Simulation summary

Formula; Case; Method; Remark; Energetically favored charge state across the whole bandgap of monolayer (ML) MoS2 [e]
S_O near the a-Al2O3/monolayer MoS2 interface; within a-Al2O3, 1.4 Å beyond interface 1, first shell of 3 Al; HSE06+D3(BJ); "one site in one model; shallow levels aren't counted"; 0.00
O vacancy near the interface of amorphous HfO2 on monolayer MoS2; within a-HfO2, 6.1 Å beyond interface 2, first shell of 3 Hf; TASK; "one site in one model; shallow levels aren't counted; a lower structure may be missing"; 2